Simulation summary

| Compound | Symmetry | System | Method | Result |
|---|---|---|---|---|
| trigonal HfZrCN | P3m1 | - | DFT (PBEsol) | density of states within about 0.4 eV of the Fermi level 0.254 states/eV per atom |
| Zr3Pd3PtAs4 | Cm | - | DFT (r2SCAN) | formation energy -0.85 eV/atom |
| monoclinic PdGa3Sn | P21/m | - | r²SCAN+SOC | density of states within about 0.2 eV of the Fermi level 0.312 states/eV per atom |
| monoclinic Zr8CO3 | C2/m | neutral C self-interstitial, 36-atom cell, from the pure elements | DFT (r2SCAN) | formation energy -1.72 eV |